Simulation summary

| Crystal | Space group | Case | Functional | Remark | Result |
|---|---|---|---|---|---|
| hexagonal N2SeZr2 | P63/mmc, hexagonal | Ge_N, 1 out of 16 | DFT (PBEsol) | doubtful | total magnetic moment per cell 0.439 μB; maximum local spin moment 0.073 μB |
| MgO | - | Nb_Mg, x_Nb = 3.7% | r2SCAN meta-GGA | - | total magnetic moment per cell 3 μB; maximum local spin moment 1.682 μB |
| orthorhombic ordered CuIn0.5Al0.5O2 | Pmma, orthorhombic | neutral Va_Al, supercell size: 32 atoms | r2SCAN+D3(BJ)-ATM | - | total magnetic moment per cell 3 μB; maximum local spin moment 0.288 μB |
| monoclinic Cd2MgS3 | Cm, monoclinic | neutral Va_Cd (site 2 of 4), supercell size: 36 atoms | r2SCAN meta-GGA | - | total magnetic moment per cell 2 μB; maximum local spin moment 0.303 μB |
| Si2CN4 | Aea2 | Rh substituting for Si, 6.25% Rh | WC | - | total magnetic moment per cell 1 μB; maximum local spin moment 0.393 μB |
| monoclinic C3Si2Ti | Cm, monoclinic | Bi_Si (site 1 of 4), 1 out of 16 | LMBJ | - | total magnetic moment per cell 1 μB; maximum local spin moment 0.146 μB |
| tetragonal BaLa2S4 | I-42d, tetragonal | Sb_S, 1 out of 16 | r2SCAN+rVV10 | - | total magnetic moment per cell 1 μB; maximum local spin moment 0.345 μB |
| Br6CdV2 | - | Ti_V in a sheet, 1 out of 10 | DFT (PBEsol) | - | total magnetic moment per cell 29 μB; maximum local spin moment 2.622 μB |
| K2CoV2O7 | P-421m | F substituting for O (next to 2 V), 1 in 14 | MS0 | - | total magnetic moment per cell 5 μB; maximum local spin moment 2.618 μB |
| Zn2SiO4 | I-42d | Pd substituting for Zn, 1 in 12 | WC | - | total magnetic moment per cell 2 μB; maximum local spin moment 1.282 μB |
| orthorhombic ordered Sc0.25In0.25Al0.5N | Pmm2, orthorhombic | Zn_Al (site 1 of 2), 1 out of 8 | DFT (PBEsol) | doubtful | total magnetic moment per cell 0.480 μB; maximum local spin moment 0.068 μB |
| monoclinic FLaO4Te | C2/m, monoclinic | neutral Va_Te, supercell size: 28 atoms | DFT (PBEsol) | - | total magnetic moment per cell 2 μB; maximum local spin moment 0.642 μB |
| cubic Br6Fr2ScTl | Fm-3m, cubic | neutral Tl_i, supercell size: 30 atoms | TM | doubtful: the run may have ended in a false, metastable or unconverged electronic or spin state | total magnetic moment per cell 0.320 μB |
| YAM (Al2O9Y4) | - | neutral Va_Y (site 4 of 4), supercell size: 60 atoms | r2SCAN meta-GGA | - | total magnetic moment per cell 3 μB; maximum local spin moment 0.792 μB |
| rhombohedral GaS | R-3m, rhombohedral | Ta_Ga, 1 out of 14 | DFT-LDA | - | total magnetic moment per cell 2 μB; maximum local spin moment 1.007 μB |
| ClK | - | O_Cl, x_O = 12.5% | DFT-LDA | - | total magnetic moment per cell 1 μB; maximum local spin moment 1.007 μB |
| monoclinic Ca2Li4MgN6Si2 | C2/m, monoclinic | Pb_Li, 1 out of 12 | DFT (PBEsol) | - | total magnetic moment per cell 1 μB; maximum local spin moment 0.119 μB |
| Fe2TlSnO6 | R3 | Co substituting for Fe (site 2 of 2), 1 in 8 | HSE06 hybrid DFT | doubtful: the cells may differ in a second way, such as a distortion that only some of them made, so their differences needn't come from the stated change | total magnetic moment per cell 1.133 μB |
| tetragonal Nb2PtV | P42/mmc, tetragonal | Hf_V, 1 out of 8 | DFT (PBEsol) | doubtful: the cells may be in different spin or electronic states, so their differences needn't come from the stated change | total magnetic moment per cell 0.680 μB |
| double perovskite Ba2CoO6Re | - | Fe_Co, 1 out of 4 | r2SCAN meta-GGA | not the ground state; doubtful | total magnetic moment per cell 9 μB; maximum local spin moment 3.858 μB |
| hexagonal MoS2Se2V | P-6m2, hexagonal | Bi_Mo, 1 out of 4 | HSEsol | - | total magnetic moment per cell 8.273 μB; maximum local spin moment 1.411 μB |
| VZn7 | Fm-3m | neutral Zn-on-V antisite, 32-atom cell | r2SCAN meta-GGA | doubtful | total magnetic moment per cell 5.152 μB |
| trigonal ordered In0.5Ga0.5S0.25Se0.75 | P3m1, trigonal | neutral Va_Ga (site 2 of 4), supercell size: 48 atoms | DFT-LDA | doubtful | total magnetic moment per cell 0.000 μB; maximum local spin moment 0.000 μB |
| monoclinic LaSe2 | P21/c, monoclinic | Bi_Se (next to 1 Se), 1 out of 16 | r2SCANh | doubtful | total magnetic moment per cell 0.500 μB; maximum local spin moment 0.153 μB |